{"formula": "RbPbRhF6", "sg": "F-43m", "case": "at 6 GPa", "xc": "DFT (r2SCAN)", "remark": "doubtful", "harmonic average of the effective mass of holes over crystal directions [m_e]": 4.822}
{"formula": "monoclinic C12H14N4O2", "sg": "P21/c", "xc": "rVV10", "electron band mass [m_e]": 2.67}
{"formula": "triclinic Au5LaS4", "sg": "P-1", "xc": "PET-MAD-S 1.6 (machine-learned potential)", "atomic volume [Å3/atom]": 23.7}
{"formula": "In4BiAs2Sb", "sg": "P-4m2", "xc": "MACE-MPA-0 (machine-learned potential)", "bulk modulus B [GPa]": 43}
{"formula": "tetragonal BaNb5O8", "sg": "P4/m", "case": "+0.75% (001) biaxial strain", "xc": "DFT (r2SCAN)", "a-axis length [Å]": 6.672, "lattice constant c [Å]": 4.110, "ρ_calc [g/cc]": 6.623, "avg. NN distance rNN [Å]": 2.135, "shortest O nearest-neighbour distance [Å]": 2.058, "longest O–neighbour distance in the first coordination sphere [Å]": 2.180}
{"formula": "Ru4Al", "sg": "I4/m", "xc": "PBEsol+DMFT", "maximum PM-phase persistent d-shell moment [μB]": 0.175, "maximum instantaneous local moment of a d shell [μB]": 1.567, "quasiparticle mass renormalisation": 1.248}
{"formula": "trigonal ScBiH2ClI3", "sg": "P3m1", "xc": "MACE-MPA-0+D3(BJ) (machine-learned potential)", "lowest Γ-point phonon frequency excluding acoustic modes (imaginary reported as negative) [cm-1]": -46.11}
{"formula": "trigonal TiSn3SSe7", "sg": "P3m1", "case": "-0.75% (0001) biaxial strain", "xc": "HSE06+D3", "computed minimum direct band gap [eV]": 0.920, "strain energy [meV atom⁻¹]": 1.317, "direction-averaged in-plane stress σip (positive for tension) [GPa]": -1.063}
{"formula": "rhombohedral HfNbMoS6", "sg": "R3", "xc": "rVV10", "remark": "not the ground state", "formation energy [eV atom⁻¹]": -1.13}
{"formula": "triclinic Zn3Hg3S5Se", "sg": "P1", "xc": "WC", "remark": "doubtful: it includes the strain energy of another functional's geometry", "formation energy [eV atom⁻¹]": -0.53}
{"formula": "orthorhombic CsHgZnSe2", "sg": "Cmme", "xc": "hybrid DFT (HSE06)", "electronic density of states near the Fermi level (within about 0.2 eV) [states/eV per atom]": 0.565}
{"formula": "VMoS3Se", "sg": "P3m1", "xc": "HSE06+D3(BJ)", "electronic density of states near the Fermi level (within about 0.4 eV) [states/eV per atom]": 0.088, "spin polarisation in the vicinity of the Fermi level [%]": -32.62, "maximum site-projected spin moment [μB]": 1.035}
{"formula": "VReSe4", "sg": "Cm", "case": "at 4 GPa", "xc": "rVV10", "electronic density of states near the Fermi level (within about 0.2 eV) [states/eV per atom]": 0.395}
{"formula": "tetragonal Sr2PdLi", "sg": "P4/mmm", "xc": "DFT (PBEsol)", "atomic volume [Å3/atom]": 29.7}
{"formula": "rhombohedral Pt2AgIn4", "sg": "R-3m", "xc": "BEEF-vdW", "electronic density of states near the Fermi level (within about 0.2 eV) [states/eV per atom]": 0.445}
{"formula": "monoclinic Ba2ScBiO2Te3", "sg": "Cm", "xc": "DFT (r2SCAN)", "a-axis length [Å]": 14.45, "lattice constant b [Å]": 4.315, "lattice constant c [Å]": 9.889, "ρ_calc [g/cc]": 5.996, "avg. NN distance rNN [Å]": 2.478, "lattice angle β of the conventional cell [degrees]": 122.1}